α-cristobalite SiO2(101) slab with single (Q3) silanols at a coverage of 4.9 nm⁻², C atom (in C6H13O3V; bonded to 3 H and C; C-C 1.49 Å; one of 2 alike) of the adsorbed product of the step O-VO(OiPr)2* + H → O-VO(OiPr)(OCMe2)* + H2 (earlier: VO(OiPr)3 binds at O-H and loses OiPr as iPrOH), adsorbate coverage of 0.61 per nm² / r²SCAN ΔSCF on r²SCAN+rVV10 geometries (remark: not checked against measurements; the product may have lower forms; less sure, as electrons probably drifted into a level that the hole pulls down) / core-level C 1s binding-energy shift (relative to C bonded to 3 H and C in gaseous VO(OiPr)3) 0.57 eV / final-state (screening) part of the C 1s shift (relative to C bonded to 3 H and C in gaseous VO(OiPr)3) -0.60 eV